Calculated properties

## CoCuP in F-43m, on the lattice of CoCuAs
r2SCAN results
stiffness matrix element C12: 77.40 GPa
stiffness matrix element C44: 62.73 GPa
maximum site-projected spin moment: 1.481 μ_B
Poisson's ratio (Hill): 0.278
polycrystalline longitudinal sound velocity: 5.557 km s⁻¹
transverse wave speed cT in a polycrystalline solid: 3.080 km s⁻¹

## orthorhombic Y4Sb3Bi in Fmmm
PET-OMat-S (machine-learned potential) results
mean atomic volume: 30.4 A^3/atom

## In2O3 in C2/m
r2SCAN results
crystal density: 6.949 g/cm³
⟨dNN⟩: 2.090 angstrom
cell length a: 12.14 angstrom
b: 3.313 angstrom
c: 6.876 angstrom
∠(a, c) of the conventional cell: 106.3 °
lab value: In2O3 (bcc, Ia-3): density 7.18 g/cm³

## trigonal Pb2SnSSe2 in P-3m1
CAM-B3LYP results
calculated electronic band gap: 2.60 eV

## tetragonal MnNi4 in I4/m
PBEsol results
electronic DOS in a window of about ±0.2 eV centered on the Fermi energy: 1.290 states/eV per atom
spin polarization near EF: -36.74 %
maximum site-projected spin moment: 3.125 μ_B
magnetocrystalline anisotropy energy E_MCA (positive favors an easy axis): -0.036 meV/atom
magnetocrystalline anisotropy energy per unit volume (positive values favor an easy axis): -0.537 MJ/m³
mL (most magnetic element): 0.014 μ_B
lab value: Ni0.8Mn0.2 (alloy): ordered moment 0.98 μB (for Mn, 96 K, in 20 kOe field, neutron diffuse scattering)

## monoclinic Ba2GeS3 in C2/c
LDA results
remark: without LO-TO splitting
ω_max(Γ): 279 cm^-1

## monoclinic Ru3Al5 in C2/m
r2SCAN results
mean distance d_avg of the 12 nearest atoms from the Ru site: 2.744 angstrom

## trigonal Al4NPAs2 in P3m1
vdW-DF-C09 results
remark: doubtful: it includes the strain energy of another functional's geometry
heat of formation: -0.54 eV/atom

## orthorhombic ordered Ga0.2Al0.8N in Imm2
r2SCAN results
crystal density: 3.877 g/cm³
⟨dNN⟩: 1.893 angstrom
cell length a: 3.108 angstrom
b: 15.54 angstrom
c: 4.392 angstrom
mean distance d_avg of the 4 nearest atoms from the Ga site: 1.949 angstrom

## orthorhombic Co4PtFe in Pmm2
PBEsol results
heat of formation: -0.01 eV/atom

## Sr3As2O8 in R-3m, on the lattice of Sr3Nb2O8
mBJ results
remark: doubtful
harmonic mean of the directional hole effective masses: 3.342 mₑ

## Ti4Pt5Al in P4/mmm
SG4 results
remark: doubtful: it includes the strain energy of another functional's geometry
heat of formation: -0.94 eV/atom

## trigonal VMo2Si3C6 in P3m1, ε_[1-100] = +1%, uniaxial
PBEsol results
electronic DOS in a window of about ±0.4 eV centered on the Fermi energy: 0.318 states/eV per atom
total energy per atom referenced to zero strain: 0.957 meV/atom
uniaxial tensile stress (negative in compression): 2.692 GPa

## monoclinic ordered GeSe0.25Te0.75 in Pm
PBEsol results
heat of formation: -0.13 eV/atom

## monoclinic SnGeSi4C4 in Cm, ε_biax = -2.4% in the (010) plane
r2SCAN results
mean atomic volume: 12.7 A^3/atom

## In5As2P2Sb in P1, P1 order with 44% unlike pairs
HSE06 results
crystal density: 5.295 g/cm³
⟨dNN⟩: 2.605 angstrom
cell length a: 7.471 angstrom
b: 7.480 angstrom
c: 11.43 angstrom